GGA-PBE run on HfZrSi2O8 (P422, #89) finished: cell volume per atom = 9.9 Å³/atom
rev-vdW-DF2 run on η-Hf3N2, -1% equibiaxial strain in (0001) finished: cell volume per atom = 13.6 Å³/atom
PET-OMat-S (machine-learned potential) run on ordered Ag2Se0.5Te0.5 (Pc, #7), at p = 1 GPa finished: cell volume per atom = 21.9 Å³/atom
PBE+U run on Rb2Co3SnF12 (R-3m, #166) finished: cell volume per atom = 17.2 Å³/atom